Formula	Space group	System	Functional	Remark	Result
Ba2SrTi3O9	Cmm2	-	r2SCAN	-	nearest-neighbour Ti–O distance 1.84 Å; nearest-neighbour Sr–O distance 2.71 Å; nearest-neighbour Ba–O distance 2.78 Å
Hf3GeO8	I-42m	-	r2SCAN	-	max. EO coefficient rij 1.61 pm/V; largest EO figure of merit n³r 15.3 pm/V; highest n³r normalized by the relative permittivity in the field direction 0.74 pm/V
FeSr3N3	Cmcm	-	r2SCAN	-	phonon band center 261 cm^-1; ΘD from the first moment of the phonon DOS 501 K; widest gap in the phonon density of states 168 cm^-1; phonon zero-point energy EZP 48.6 meV per atom; cV(298 K) 0.413 J g⁻¹ K⁻¹
In4As3P	Pmm2	-	r²SCAN+rVV10	-	Δa/a0 in percent at a ΔV/V0 of 1% 0.34; percent change in lattice parameter b per 1% change in volume 0.34; percent c-axis strain at 1% volumetric strain 0.32
TeSe5	C2	-	r²SCAN with spin–orbit coupling	The undoped crystal's own electrons and holes change the coefficient by 10 μV/K or more up to 10¹⁸ per cm³ at 900 K, and the second set's often at heavier doping and lower temperature too. Those values hang on the gap, and on giving electrons and holes the same relaxation time. r2SCAN usually makes a gap too narrow. HSE06 gives these bands a gap of 1.28 eV	relaxation-time-normalized electrical conductivity of the undoped crystal along its most conductive axis at 600 K 0.0036 ×10¹⁸ per Ω m s; relaxation-time-normalized electrical conductivity of the undoped crystal along its most conductive axis at 900 K 0.11 ×10¹⁸ per Ω m s; σ/τ (no doping, second principal direction, T = 600 K) 0.0017 ×10¹⁸ per Ω m s; σ/τ (no doping, second principal direction, T = 900 K) 0.050 ×10¹⁸ per Ω m s; intrinsic conductivity per relaxation time σ/τ at 600 K along the least conductive axis 0.0016 ×10¹⁸ per Ω m s; intrinsic conductivity per relaxation time σ/τ at 900 K along the least conductive axis 0.047 ×10¹⁸ per Ω m s
ZnCaAsF	P4/nmm	-	r2SCAN	-	rms vibrational amplitude of fluorine in the c direction at 298 K 0.104 Å; rms displacement of F perpendicular to c at 298 K 0.099 Å
Ni4Ti2HfAs4	Pm	holes	HSE06 with spin–orbit coupling	-	thermoelectric power at 300 K and a carrier density of 1e+18 cm⁻³ -3 μV K⁻¹; thermoelectric power at 300 K and a carrier density of 1e+19 cm⁻³ -2 μV K⁻¹; thermoelectric power at 300 K and a carrier density of 1e+20 cm⁻³ 3 μV K⁻¹; thermoelectric power at 300 K and a carrier density of 1e+21 cm⁻³ 25 μV K⁻¹
ZrRb2F6	P-3m1	holes	r²SCAN with spin–orbit coupling	The holes are so heavy that they may hop rather than move in bands, which the calculation assumes	thermoelectric power at 600 K and a carrier density of 1e+18 cm⁻³ 916 μV K⁻¹; thermoelectric power at 600 K and a carrier density of 1e+19 cm⁻³ 718 μV K⁻¹; thermoelectric power at 600 K and a carrier density of 1e+20 cm⁻³ 520 μV K⁻¹; thermoelectric power at 600 K and a carrier density of 1e+21 cm⁻³ 321 μV K⁻¹
GeSeS	P2_1/c	electrons	HSE06 with spin–orbit coupling	-	thermoelectric power at 900 K and a carrier density of 1e+18 cm⁻³ -652 μV K⁻¹; thermoelectric power at 900 K and a carrier density of 1e+19 cm⁻³ -455 μV K⁻¹; thermoelectric power at 900 K and a carrier density of 1e+20 cm⁻³ -262 μV K⁻¹; thermoelectric power at 900 K and a carrier density of 1e+21 cm⁻³ -102 μV K⁻¹
SrGa2P2	R-3m	-	r2SCAN	-	mean on-site interatomic force constant (IFC) for Sr 86 N/m; mean on-site interatomic force constant (IFC) for Ga 130 N/m; mean on-site interatomic force constant (IFC) for P 141 N/m
CuAlO5As	P2_1/c	-	r2SCAN	-	Cu rms displacement from equilibrium along a, ⟨u_a²⟩^(1/2), at 298 K 0.093 Å; r.m.s. amplitude of vibration of copper parallel to the b axis at 298 K 0.072 Å; rms vibrational amplitude of copper in the c direction at 298 K 0.098 Å; Al rms displacement from equilibrium along a, ⟨u_a²⟩^(1/2), at 298 K 0.077 Å; r.m.s. amplitude of vibration of aluminum parallel to the b axis at 298 K 0.074 Å; rms vibrational amplitude of aluminum in the c direction at 298 K 0.074 Å
Pd2TlSe3	P-3m1	-	r2SCAN	-	ion-clamped dielectric constant 22.2; ε_ionic 5.40; n 4.71; Δn 0.178; reflectivity below the band gap 0.422; clamped-ion polarisability 29.7 Å³ per formula unit
RuFeP4	P2/m	holes	r²SCAN with spin–orbit coupling	The undoped crystal's own electrons and holes change the coefficient by 10 μV/K or more up to 10¹⁹ per cm³ at 600 K and up to 10²⁰ at 900 K, and the second set's often at heavier doping and lower temperature too. Those values hang on the gap, and on giving electrons and holes the same relaxation time. r2SCAN usually makes a gap too narrow. HSE06 gives these bands a gap of 1.11 eV	largest ratio of power factor to scattering time at 300 K 20 ×10¹⁰ W/(m K² s); largest ratio of power factor to scattering time at 600 K 51 ×10¹⁰ W/(m K² s); largest ratio of power factor to scattering time at 900 K 72 ×10¹⁰ W/(m K² s)
MoSi2-type CuHf2	-	-	r2SCAN	-	highest phonon energy ħω_max 21 meV
ZnY2BaO5	Pnma	holes	HSE06 with spin–orbit coupling	-	thermoelectric power at 600 K and a carrier density of 1e+18 cm⁻³ 673 μV K⁻¹; thermoelectric power at 600 K and a carrier density of 1e+19 cm⁻³ 475 μV K⁻¹; thermoelectric power at 600 K and a carrier density of 1e+20 cm⁻³ 280 μV K⁻¹; thermoelectric power at 600 K and a carrier density of 1e+21 cm⁻³ 98 μV K⁻¹
Zr2Se3S	Pmn2_1	calculated at 600 K	r²SCAN+rVV10	-	ω at 50% κph accumulation 39 cm^-1; ω at 90% κph accumulation 114 cm^-1